First-principles data

Q: What does r2SCAN give for hexagonal Fe₃CaSi₂ (space group P6/mmm)?
A: The bare conduction-electron plasma energy E_p is 2.33 eV, the lowest bare plasma energy over all polarisations is 2.19 eV, the energy of the lowest plasmon mode is 17.20 eV, the localised surface plasmon Q factor (−ε_1/ε_2) for 633 nm light is 0.11, the α_s (opaque sample) is 44 % and the T_lum (film thickness 10 nm) is 28 %.

Q: What does r2SCAN give for cubic AlZnScY (space group F4̄3m)?
A: The volume per atom is 21 Å3/atom.

Q: What does r2SCAN give for Y3TaPt12 (space group P4/mmm)?
A: The heat of formation is -1.0 eV/atom.

Task: estimate the HSE06 result for rhombohedral SmNaS₂ (space group R3̄m) (remark: 4f levels left out).
Answer: theoretical E_g^dir 3.85 eV

Task: estimate the HSE06 result for Sc3AlO6 (space group R-3).
Answer: theoretical bandgap 6.3 eV

Task: estimate the r2SCAN result for tetragonal PtIrRhNi (space group P4mm).
Answer: 5d orbital population per Pt atom (occupied states) 8.9 and occupied Pt 5d band center relative to the Fermi level -3.74 eV

Q: What does r2SCAN give for rhombohedral InScBi₂O₆ (space group R3)?
A: The E above hull is 31 meV atom⁻¹, the cohesive energy of the solid is 4.84 eV/atom, the calculated density is 7.91 g/cm³ and the SOC-corrected formation energy is -1.945 eV/atom.

Q: What does r2SCAN give for rhombohedral Co₉Nb₂Hf (space group R3̄m)?
A: The NN Co–Co separation is 2.37 Å, the nearest-neighbour Hf–Co distance is 2.74 Å and the nearest-neighbour Nb–Co distance is 2.76 Å.

Task: estimate the r2SCAN result for tetragonal CuLiBr₂ (space group I4̄2d).
Answer: effective mass of electrons 0.34 m_e

Q: What does r2SCAN give for orthorhombic InRh₂Si (space group Pmmn)?
A: The theoretical bandgap is 0.0 eV.

Q: What does r2SCAN+rVV10 give for Rb2AgPbBr5 (space group Cmc21)?
A: The mean Rb Bader volume is 27.7 Å³, the mean Ag Bader volume is 24.0 Å³, the mean Pb Bader volume is 25.6 Å³ and the mean Br Bader volume is 38.9 Å³.

Task: estimate the r2SCAN shifted to the HSE06 gap result for trigonal Ta₂MgPb₃O₉ (space group P3̄m1).
Answer: refractive index for 589 nm light polarised normal to the c axis 2.50 and index of refraction for c-polarized light (589 nm) 2.49
As measured, Ta2MgPb3O9 (cubic perovskite, Pm-3m) has a refractive index of 2.475 (single crystal).

Task: estimate the r2SCAN+rVV10 result for BaGdAuSe3 (space group Cmcm).
Answer: mean Ba Bader volume 26.5 Å³, mean Gd Bader volume 17.1 Å³, mean Au Bader volume 23.6 Å³ and mean Se Bader volume 31.0 Å³

Q: What does r2SCAN+rVV10 give for tetragonal CaTlRbBr₄ (space group I4mm)?
A: The energy separation ΔE to the next valence band is 0.02 eV.

Task: estimate the r2SCAN result for monoclinic Al₄GaCu (space group C2/m).
Answer: real permittivity ε′ at 633 nm -36 and imaginary dielectric function ε_2(633 nm) 31

Q: What does r2SCAN shifted to the HSE06 gap give for cubic NiMgEuH₄ (space group P2₁3)?
A: The refractive index n (λ → ∞) is 2.56, the high-frequency relative permittivity is 6.55, the RI at 589 nm is 2.97, the optical absorption edge at 1 μm⁻¹ (direct transitions only) is 2.37 eV, the theoretical optical absorption onset relative to E_g is 0.29 eV and the optical absorption edge at 10 μm⁻¹ (direct transitions only) is 2.44 eV.